| formula | symmetry | theory | range-separation parameter [Å⁻¹] |
|---|---|---|---|
| perovskite yttrium orthoscandate | - | a fit to the RPA's screening (on r2SCAN's bands) | 1.45 |
| layered lithium niobite | - | a fit to the RPA's screening (on r2SCAN's bands) | 1.43 |
| KCdGeAs2 | P-1 | a fit to the RPA's screening (on r2SCAN's bands) | 1.17 |
| Al₂ZnGeN₄ | Pmn2₁ | a fit to the RPA's screening (on r2SCAN's bands) | 1.40 |
| Zn₄RbP₃ | P4/mmm | a fit to the RPA's screening (on r2SCAN's bands) | 1.22 |